| Compound | Space group | Theory | Real part of the refractive index for E ∥ a at 589 nm | Refractive index at 589 nm for light polarized along b | Real part of the refractive index for E ∥ c at 589 nm |
|---|---|---|---|---|---|
| SiH$_2$Se | Pnna | r2SCAN+rVV10 shifted to the HSE06 gap | 2.09 | 2.03 | 1.99 |